First-principles data

At the PBE level, rhombohedral NaRhO2 [#166] shows a mass density of 5.88 g/cm3, an E_compound − E_competing phases of -36 meV per atom and an atomisation energy per atom of 4.39 eV per atom.